Crystal, Space group, Theory, Result
Co2Al2Si, C2/m, DFT (r2SCAN), lattice constant a 6.691 Å; lattice constant b 3.860 Å; lattice constant c 4.904 Å; density 5.243 g/cm³; mean distance to the nearest neighbour 2.366 Å; mean distance from Si to its 6 nearest neighbours 2.330 Å
MgTaPt2, P4/mmm, DFT (r2SCAN), lattice constant a 2.877 Å; lattice constant c 7.647 Å; density 15.62 g/cm³; mean distance to the nearest neighbour 2.786 Å; mean distance from Ta to its 12 nearest neighbours 2.829 Å